Task: estimate the transition-state theory on optB88-vdW//r2SCAN+rVV10 (no better than guessing on published processes) result for the initial uptake of tetrakis(ethylmethylamido)hafnium with no inhibitor on native copper oxide, modeled as Cu2O(100) with 5.6 bridging OH groups per nm², versus amorphous SiO2 with 4.1 OH groups per nm² (precursor pressure at the surface 10 Pa) (remark: r2SCAN+rVV10 missed its lab check on sticking probabilities; first steps on ideal surfaces, not a film's selectivity; one patch of a glass that a learned potential made; the slab has a lower form; this approach missed its lab check on selectivity; uptake on SiO2 may be too high; uptake on oxidised Cu may be too high).
Answer: base-10 logarithm of the oxidized-Cu-to-SiO2 uptake rate ratio at 150 °C 0.0, base-10 logarithm of the oxidized-Cu-to-SiO2 uptake rate ratio at 250 °C 0.0 and base-10 logarithm of the oxidized-Cu-to-SiO2 uptake rate ratio at 350 °C 0.0